Computed values

Q: What does transition-state theory on RPBE//r2SCAN+rVV10 give for the reaction O-Ti(C5H5)(NMe2)2* + NH3 → O-Ti(C5H5)(NH2)(NMe2)* + HNMe2 (co-reactant's ligand exchange; following O-H* + TiCp(NMe2)3 → O-Ti(C5H5)(NMe2)2* + HNMe2; the grafted Ti is bonded to one O of the surface) on α-cristobalite SiO2(101) with 4.9 single silanols per nm² (1.63 nm² cell) (remark: r2SCAN+rVV10 missed its lab check on barriers; a higher saddle may lie on the way)?
A: The log_10 k(300 °C) for barrier crossing by the adsorbed reactant (k in s⁻¹) is -0.8 and the log_10 k(400 °C) for barrier crossing by the adsorbed reactant (k in s⁻¹) is 1.0.